Calculated properties

1. alpha-SnO (P4/nmm), electrons: HSE06 + spin-orbit coupling Seebeck coefficient at 600 K (doping 1e+18 per cm³) -206 μV/K, Seebeck coefficient at 600 K (doping 1e+19 per cm³) -251 μV/K, Seebeck coefficient at 600 K (doping 1e+20 per cm³) -117 μV/K
2. monoclinic Al10Si2O19 (Pm), conduction electrons: r2SCAN + spin-orbit coupling Seebeck coefficient at 600 K (doping 1e+18 per cm³) -520 μV/K, Seebeck coefficient at 600 K (doping 1e+19 per cm³) -323 μV/K, Seebeck coefficient at 600 K (doping 1e+20 per cm³) -137 μV/K